Simulation summary

According to DFT-r2SCAN, a (001) slab of SrS (about 9 Å thick, with Ca for the outermost Sr) has an electron affinity of 2.34 eV.

According to DFT-PBE, rhombohedral YLu₃O₆ (R3, #146) (remark: doubtful: it includes the strain energy of another functional's geometry) has an enthalpy of mixing ΔH_mix from the R-3c end members Y₂O₃ and Lu₂O₃ of -0.219 meV/atom.

At the DFT-PBEsol level, Li substituting for Ag in L11 PtAg (R-3m) (25% Li) shows a density of states N(E) averaged over approximately EF ± 0.4 eV of 0.417 states/eV per atom.

According to DFT-PBE, the (11-20) surface of KSbO3 (R-3) (5.5 Å film) has a calculated lowest direct band-gap energy E_dir of 2.353 eV.

According to DFT-r2SCAN, Va_C⁰ (next to 6 Ti) in trigonal Ti₃VSi₂C₂ (P3m1, #156) (32-atom cell) has a density of states N(E) averaged over approximately EF ± 0.4 eV of 0.528 states/eV per atom.

According to DFT (LDA), S substituting for Cl in Ac2O2BrCl (P4mm) (1 in 4) has a M_tot per cell of 1 μB and a maximum local spin moment of 0.398 μB.

According to DFT-HSE06, the (11-20) face of trigonal NaCuCl₂ (P3m1, #156) (4.1 Å film) has a calculated lowest direct band-gap energy E_dir of 3.630 eV.

At the DFT-PBE level, the (010) face of orthorhombic Co₂Si (3.7 Å film) shows a γ_surf of 2.12 J/m².

According to DFT (LDA), the (010) surface of WMo (Cmmm) (8.9 Å film) (remark: doubtful: it includes the strain energy of another functional's geometry) has a γ_surf of 3.60 J/m².

At the DFT-PBE level, the (010) surface of CaCdZn (Ima2) (12.0 Å film) shows an avg. NN distance rNN of 2.851 angstrom, a film thickness t from the outermost nuclear positions of 10.78 angstrom and a minimum interatomic distance of 2.616 angstrom.

At the PBE0 level, Sb_Mo (site 2 of 4) in trigonal ordered MoS₀.₇₅Se₀.₇₅Te₀.₅ (P3m1, #156) (8.33% Sb) (remark: doubtful: a missing or small moment may come from starting with too little spin, or none) shows a M_tot per cell of 0.000 μB and a maximum local spin moment of 0.000 μB.

According to DFT-PBE, the (11-20) face of trigonal CaZn₂As₂ (P-3m1, #164) (8.4 Å film) has an avg. NN distance rNN of 2.593 angstrom, a film thickness t from the outermost nuclear positions of 6.616 angstrom and a minimum interatomic distance of 2.482 angstrom.

At the r²SCAN+D3(BJ) level, a sheet of CdCl2 (R-3m) (1 layer) shows an avg. NN distance rNN of 2.642 angstrom, a thickness t measured between outermost atomic centres of 2.888 angstrom and a length of lattice vector a of 3.832 angstrom.

According to DFT-r2SCAN, the (11-20) face of trigonal TiCrSb₂ (P-3m1, #164) (8.1 Å film) has a WF of 4.44 eV.

According to DFT-PBEsol, S_W⁰ in a sheet of ordered Mo₀.₅W₀.₅S₂ (36-atom cell, from the pure elements) has a defect formation enthalpy ΔHf of 6.02 eV.

According to DFT-PBEsol, triclinic NaLi₇HfO₆ (P1, #1) has an atomic volume of 9.4 Å^3/atom.

According to DFT-HSE06, monoclinic ordered Hf₀.₅Zr₀.₅O₂ (Pc, #7) has a calculated largest gap near EF of 5.574 eV and a calculated highest occupied to lowest unoccupied eigenvalue gap of 5.574 eV.

Experiment gives Co (fcc, Fm-3m) a work function of 5 eV. According to DFT (LDA), the (110) face of cubic Co (Fm-3m, #225) (6.2 Å film) has a WF of 4.84 eV.

According to DFT-PBEsol, the (11-20) face of C40 WSi₂ (5.3 Å film) has an avg. NN distance rNN of 2.518 angstrom, a film thickness t from the outermost nuclear positions of 4.720 angstrom and a minimum interatomic distance of 2.476 angstrom.

According to PBE+D3(BJ), a sheet of CdZnCl4 (C2/m) (1 layer) has a ΔHf of -1.15 eV atom⁻¹.

According to DFT-PBE, orthorhombic ordered Hf₀.₅Ti₀.₅Si₂ (Amm2, #38) (under -2.4% of biaxial strain in the (010) plane (on the ordered crystal's own axes)) has a length of lattice vector a of 3.530 angstrom, a lattice parameter b of 3.676 angstrom and a c-axis lattice parameter of 13.79 angstrom.

At the DFT-HSE06 level, Se_Br in rhombohedral ordered Rb₀.₅K₀.₅Br₀.₅I₀.₅ (R3m, #160) (1 in 7) shows a calculated largest gap near EF of 3.003 eV, a calculated highest occupied to lowest unoccupied eigenvalue gap of 1.619 eV, a M_tot per cell of 1 μB and a maximum local spin moment of 0.515 μB.

At the optB88-vdW level, the (001) face of rutile RuO₂ (7.7 Å film) shows a γ_surf of 2.11 J/m².

At the DFT-PBEsol level, Oᵢ⁰ in trigonal MnSe (P-3m1, #164) (36-atom cell) shows a maximum host-atom displacement of 0.760 angstrom.

At the DFT-PBEsol level, Va_Cu⁰ (site 1 of 2) in hexagonal Cu₆ZnGe (P-6m2, #187) (24-atom cell) shows a density of states N(E) averaged over approximately EF ± 0.4 eV of 0.310 states/eV per atom.

At the optB86b-vdW level, tetragonal SnPb₅O₈ (P4₂2₁2, #94) (remark: doubtful: it includes the strain energy of another functional's geometry) shows an enthalpy of mixing ΔH_mix from the P42/mbc end members Pb₃O₄ and Sn₃O₄ of -100.6 meV/atom.

At the PET-OMAD-S (machine-learned potential) level, the (010) face of monoclinic Hf₂V₂CN₃ (C2/m, #12) (6.1 Å film) shows a γ_surf of 2.56 J/m².

According to PBE+D3, the (11-20) face of rhombohedral CdSnPSb (R3m, #160) (6.6 Å film) has an ionisation energy of 4.98 eV.

At the DFT-PBE level, the (100) surface of AuGa (Pnma) (9.3 Å film) shows a WF of 4.29 eV.

According to SevenNet-0 (machine-learned potential), the (11-20) face of rhombohedral ordered InP₀.₅Sb₀.₅ (R3m, #160) (8.8 Å film) has a γ_surf of 0.32 J/m².

At the PBE0 level, triclinic ordered ZnGa₀.₅Al₁.₅O₄ (P1, #1) shows a calculated largest gap near EF of 4.915 eV and a calculated highest occupied to lowest unoccupied eigenvalue gap of 4.915 eV.

At the DFT (LDA) level, rhombohedral InAg₃O₂ (R-3m, #166) shows a density of states N(E) averaged over approximately EF ± 0.4 eV of 0.105 states/eV per atom.